Calculated properties

| Compound | System | Functional | Remark | min E_seg vs. substitutional solute in bulk NiAl (E_seg < 0: segregation favored) [eV] |
|---|---|---|---|---|
| Si-for-Ni substitution at the Σ5 (310)[001] symmetric tilt grain boundary in NiAl of CsCl type | one solute per 0.78 nm² of boundary area | DFT (PBEsol) | not checked against measurements; the solute relaxes over 1 Å off that site | -1.48 |